Calculated properties

When a Zr atom occupying a Ti lattice site in Zn6AgTi (P4/mmm) (1 in 4) is calculated with PBEsol, the near-Fermi-level density of states (DOS, window half-width ≈ 0.4 eV) is 0.354 states/eV per atom.